pair of neutral Cd and I atoms in vacuum, lowest state found, referenced to the free atoms by scalar-relativistic r2SCAN (remark: not checked against measurements) -> interaction potential at an internuclear distance of 0.35 Å 9355.6 eV, interaction potential at an internuclear distance of 0.4 Å 6517.6 eV, interaction potential at an internuclear distance of 0.45 Å 4733.3 eV, interaction potential at an internuclear distance of 0.5 Å 3515.9 eV, interaction potential at an internuclear distance of 0.6 Å 1994.4 eV, interaction potential at an internuclear distance of 0.7 Å 1163.0 eV
InGaZnO₄ (amorphous, quench rate = 3 K/ps), O atom (bonded to 2 In and 1 Zn; 3.53 Å from the defect) at an O vacancy (charge 0; the missing O was bonded to 1 In, 1 Ga and 2 Zn; nearest metals Zn at 1.7 Å, Ga at 1.8 Å, Zn at 2.3 Å, In at 2.4 Å and Zn at 2.9 Å) by HSE06 on r2SCAN geometries (remark: such values missed their lab check; a learned potential made the glass) -> oxygen-17 quadrupolar coupling C_Q 4.35 MHz
the gas-phase reaction SnH3(OEt) → SnH3(OH) + C2H4 by PBE0-D3(BJ) -> absolute value of the TS imaginary frequency 1596 cm⁻¹, transition-state C-H bond length (bond being broken) 1.531 Å, transition-state O-C bond length (bond being broken) 1.719 Å, R_TS(O-H) for bond formation 1.153 Å
aqueous conversion of [Hf(C2H5NO2)(OH)4(H2O)] (distorted octahedral, singlet, ligand bound by 1 carboxyl O, protonated at amine N) to [Hf(C2H4NO2)(OH)3(H2O)2] (pentagonal bipyramidal, singlet, ligand bound by 1 amine N and 1 carboxyl O), balanced by liquid water; ligand, in any protonation state: glycinate by r2SCAN-D4/SMD//B3LYP-D4 with no outer waters (remark: not checked against measurements) -> Gibbs energy change under standard-state conditions at 25 °C 9.7 kJ/mol
Zn substituting for Hf near the a-HfO₂/a-In₃GaZn₂O₈ interface, a-HfO₂ side, 5.8 Å from interface 2, site with 6 O nearest neighbors by HISS (remark: one site in one model; a metastable level in HSE06; the same calculation in HSE06 missed its lab check) -> Fermi level above the amorphous In₃GaZn₂O₈ VBM at which charge states 0 and -1 have equal formation energy 1.84 eV, Fermi level above the amorphous In₃GaZn₂O₈ VBM at which charge states -1 and -2 have equal formation energy 1.68 eV
amorphous Si3N4 with 4.3 NH2 and 4.3 NH per nm², reaction [C5H7O2]* + Ru(EtCp)(dmpd) → dmpd* + [C5H7O2]Ru(EtCp) (Ru(EtCp)(dmpd) = (2,4-dimethylpentadienyl)(ethylcyclopentadienyl)ruthenium) at a full inhibitor layer of acetylacetone (enol) (bound by Hacac + NH2* → C5H7O2* + NH3; 3.4 per nm²), 1.16 nm² cell, gas at 10 Pa by transition-state theory on HSE06-D3(BJ)//r2SCAN+rVV10 (remark: not checked against measurements; a structure isn't fully relaxed; from a constrained structure, not a true saddle; its edge-sharing tetrahedra may be unusually reactive; one patch of a glass that a learned potential made; the final products' energy is unknown; the slab has a lower form; with estimated vibrations) -> log10 of the net rate per site in s⁻¹ at 150 °C, for this reaction in the absence of competing ones -94.4, log10 of the net rate per site in s⁻¹ at 250 °C, for this reaction in the absence of competing ones -76.5, log10 of the net rate per site in s⁻¹ at 350 °C, for this reaction in the absence of competing ones -64.3
H-covered Si(001)-2×1, reaction PH3(g) + H* → PH2* + H2(g) (exchange with a surface group; the two bonds swap partners) at a surface Si atom, 2.36 nm² cell by r2SCAN+rVV10 (remark: not checked against measurements) -> transition-state energy relative to the adsorbed state 2.12 eV, E_TS relative to separated reactants 1.92 eV, E_b,rev referenced to the adsorbed products 2.22 eV, effective energy barrier including the desorption step (largest climb from any state to any later state) 2.12 eV
Al–N bond rupture by aqueous OH⁻ attack on the [Al(OH)₃–NH₂]⁻ cluster used to model AlN in alkali, 3 additional explicit water molecules, 1 M etchant, hydrolysis by ωB97M-V/C-PCM//B3LYP-D4 (remark: this method missed its lab check; the change with temperature is unreliable; continuum solvation is poor at so high a charge; the metal has fewer neighbors than in many solids, so may react far more easily than its film; the metal may hold too few waters; ωB97M-V's barriers on metals are below measured ones) -> log10(k_Eyring/s⁻¹) per bond at 80 °C with 1 mol/L etchant 10.7
acid hydrolysis of the Si–C bond in Si(OH)₃-CH₂SiH₃ (a cluster model of SiC or SiCO) by H₃O⁺ in aqueous solution, 3 extra explicit H2O, [etchant] = 1 M, dissociative mechanism by B3LYP-D4/C-PCM (remark: this method missed its lab check; probably too high, as the hydronium must stay beside the bond) -> rise in G at 25 °C evaluated between the same two points as the ωB97M-V barrier 160.0 kJ/mol
B3-type AlN with cation-site occupancies of 4.17% Zn and 4.17% Hf, zero stress, one Al₄₄Zn₂Hf₂N₄₈ special quasirandom structure (SQS) by r2SCAN+rVV10 (remark: not checked against measurements) -> a 4.398 Å
gas-phase reaction TeH(hmds) → Te + SiMe3(NHSiMe3), hmds: bis(trimethylsilyl)amido by transition-state theory on ωB97M-V//PBE0-D3(BJ) (remark: not checked against measurements; the products need a change of spin) -> log10 of the high-pressure-limit unimolecular rate constant k∞ in s⁻¹ at 200 °C -3.3, log10 of the high-pressure-limit unimolecular rate constant k∞ in s⁻¹ at 300 °C -0.4, log10 of the high-pressure-limit unimolecular rate constant k∞ in s⁻¹ at 400 °C 1.6
interstitial H atom beneath the Ir(111) surface, hydrogen overlayer of 15.5 atoms/nm² (9 per cell), most loosely bound atom at its most stable interstitial site within a depth of 2.15 Å, others left adsorbed by rev-vdW-DF2 -> lowest of the three H normal-mode frequencies in a rigid host 709 cm⁻¹, median of the three hydrogen vibration frequencies in the rigid-lattice approximation 1006 cm⁻¹, H vib. freq. (fixed host, max. of 3 modes) 1109 cm⁻¹
α-phase Al₂O₃(0001) surface after hydroxylation, with an areal density of bridging OH of 15.3 nm⁻², reaction O-H* + Si2Cl6 → O-Si(SiCl3)Cl2* + HCl (first ligand exchange; SiCl3 = trichlorosilyl), 1.37 nm² surface cell by ωB97M-V//r2SCAN+rVV10 (remark: not checked against measurements; other bonds change too) -> energy of the separated products relative to the separated reactants -0.71 eV, reaction energy ΔE, separated reactants → adsorbed products (before desorption) -1.29 eV, desorption energy E_des (gaseous product) 0.58 eV
CoSi in P2₁3, randomly distributed H interstitials, 6.2 defects per 100 lattice sites by r2SCAN on PBEsol geometries -> approximate relative contribution of cobalt to the PDOS at E_F 93 %, approximate relative contribution of silicon to the PDOS at E_F 7 %, approximate relative contribution of hydrogen to the PDOS at E_F 0.0 %
gas-phase ion-pair formation e⁻ + GaH2(OtBu) → GaH2⁻ + OtBu⁺ (rearranged) + e⁻ by r2SCAN-D4//ωB97X-D3(BJ) (remark: not checked against measurements) -> thermochemical threshold at 0 K 8.70 eV
layered hexagonal Al₀.₆₇Sc₀.₃₃N doped with 25 cat% Ga, held flat, zero stress, one Al₂₀Sc₁₆Ga₁₂N₄₈ special quasirandom structure (SQS) by PBEsol -> a 3.442 Å, c-axis lattice parameter 4.366 Å
Ta–ligand bond scission (Ta((CH₃)₃CNH)(NH)* → Ta(NH)* + (CH₃)₃CNH*) on the N termination of ε-TaN(101̄1) by RPBE//rev-vdW-DF2 -> reaction barrier measured from the adsorbed reactant 0.87 eV
gas-phase reaction Ti(NHtBu)(OMe)3 → Ti(NH2)(OMe)3 + Me2C=CH2 by transition-state theory on r2SCAN-D4//PBE0-D3(BJ) (remark: not checked against measurements) -> log10 of the high-pressure-limit unimolecular rate constant k∞ in s⁻¹ at 200 °C -16.7, log10 of the high-pressure-limit unimolecular rate constant k∞ in s⁻¹ at 300 °C -11.4, log10 of the high-pressure-limit unimolecular rate constant k∞ in s⁻¹ at 400 °C -7.7
one Bi atom on a free-standing 1H-WS₂ sheet missing one complete WS_6 trigonal prism by r2SCAN+rVV10 (remark: this method missed its lab check; the empty opening is metastable) -> binding energy at the most stable site, relative to the free atom (positive = bound) 6.47 eV, energy at the most stable site relative to bulk Bi -3.93 eV, ΔE at the most stable site, relative to an adatom on the defect-free sheet -6.20 eV
amorphous In-Ga-Zn-O (In:Ga:Zn = 3:2:1), In atom (bonded to 4 O; to 5 O without the defect; 2.53 Å from the defect) at an O vacancy (charge +2; the missing O was bonded to 3 In and 1 Ga; nearest metals In at 2.1 Å, In at 2.5 Å, In at 2.5 Å, Ga at 2.8 Å and Ga at 3.7 Å) by r2SCAN (remark: such values missed their lab check, which had only other elements; a learned potential made the glass) -> C_Q(¹¹⁵In) 228 MHz, quadrupolar asymmetry parameter η_Q 0.61
the gas-phase dissociation MgCp → Mg + Cp by PBE0-D3(BJ)//ωB97X-D3(BJ) (remark: not checked against measurements) -> BDE at 0 K 2.00 eV
Si₂W in I4/mmm, C11b structure, uniaxial tension along [001], all other stress components relaxed by r2SCAN (remark: not checked against measurements; approximate; only a few wavevectors were tested) -> Cauchy stress at the first lattice instability (soft-phonon type) 33.2 GPa, nominal tensile strain at the onset of instability 9.5 %
surface reaction CH₃Cl* → CH₃* + Cl* on the Si-terminated PtSi(011) surface (axes b < a < c) by RPBE//rev-vdW-DF2 (remark: the reactant is unbound in this method, so this means little) -> reaction barrier measured from the adsorbed reactant 0.63 eV
Ru(0001)-p(2×2)-O (θ = 1/4, hcp sites), surface O atom (bonded to 3 Ru, and to B of the adsorbate; 0.1 Å above the adsorbate-free surface's top heavy atom) beside intact adsorbed BMe3, surface concentration Γ = 0.99 nm⁻² by r2SCAN+rVV10 -> smallest bonded O–Ru distance 2.04 Å, length of the longest oxygen–ruthenium bond 2.08 Å, surface–adsorbate O–B bond length 1.64 Å
pair of neutral Al and Te atoms in vacuum, lowest state identified, atoms colliding head-on, vs. initial relative kinetic energy by scalar-relativistic ωB97M-V (remark: not checked against measurements) -> minimum internuclear distance at a collision energy of 1000 eV 0.545 Å, minimum internuclear distance at a collision energy of 3000 eV 0.3667 Å
clean Mo(110), ordered monolayer of the amine C12H27N (R-NH2 → RNH2*, R = dodecyl) by optB88-vdW on rev-vdW-DF2 geometries (remark: this kind of calculation missed its lab check) -> most favourable monolayer density in terms of energy per molecule (of 3.58, 4.09 and 4.77) 3.58 molecules/nm²
HfO₂:Sr (Pca2₁, 3.12% cation-site substitution, 1.56% of O sites vacant for charge balance), biaxially strained (-2%) (111) film, single Hf₃₁SrO₆₃ SQS, coherent polarization reversal by exchange of the polar and nonpolar spacer layers by PBEsol (remark: the same calculation in r2SCAN+rVV10 missed its lab check; real films switch at far lower fields) -> intrinsic coercive field from the maximum slope of the switching path, forward 14.4 MV/cm, homogeneous-switching coercive field from the path's steepest slope, backward 8.3 MV/cm
pair of neutral Si and Au atoms in vacuum, lowest state identified, atoms colliding head-on, vs. initial relative kinetic energy by scalar-relativistic PBE0 (remark: not checked against measurements) -> minimum internuclear distance at a collision energy of 1000 eV 0.578 Å, minimum internuclear distance at a collision energy of 3000 eV 0.4042 Å
SiO₂ in the amorphous state, reaction Si-O + H2 → Si-H + H-O of one molecule with one Si-O bond, product of attack on Si with 4 O ligands, at one bond of length 1.62 Å selected for a low TS, leaving O attached to 2 Si at 132° relative to the bond by r2SCAN+rVV10 (remark: a learned potential made the glass) -> Bader charge on the attacked Si atom 3.13 e, leaving O Bader charge -1.46 e, AIM charge on the attacking hydrogen atom from the reactant molecule -0.65 e, Bader charge on the transferred H atom 0.66 e
wurtzite AlN in P63mc, Si on N's site, charge +1, spin 1, about Cs symmetry, nucleus: Al with 3 N at 1.84 to 1.87 Å and 1 Si at 2.31 Å, 2.31 Å from the atom with the most spin, mean of 2 alike by r2SCAN on HSE06 geometries -> ²⁷Al quadrupolar coupling constant 8.35 MHz, net unpaired spin inside the atomic Voronoi polyhedron 0.119 electrons
elementary step CH₂C(O)CH₂O* + * → CH₂C(O)CHO* + H* on Cu(111) by harmonic transition-state theory on optB88-vdW//rev-vdW-DF2 (remark: the same calculation in rev-vdW-DF2 missed its lab check on barriers) -> log10 of the forward rate coefficient in s⁻¹ at 200 °C 3.6, log10 of the forward rate coefficient in s⁻¹ at 300 °C 5.3, log10 of the forward rate coefficient in s⁻¹ at 400 °C 6.5, log10(k_rev/s⁻¹) at 300 °C, per site at unit coverages 6.7
SiH₃SiH₂ adsorbed on the Ti-precovered Si-terminated C54-TiSi₂(111) surface (17.6 Ti/nm²), surface cell area 1.36 nm² by rev-vdW-DF2 (remark: an adsorbate has partly split) -> closest Si(ads)–Ti(surf) contact 2.51 Å, closest H(ads)–Ti(surf) contact 1.93 Å, longest Si-H bond length in the adsorbate 1.65 Å, adsorbate Si–Si bond length 2.85 Å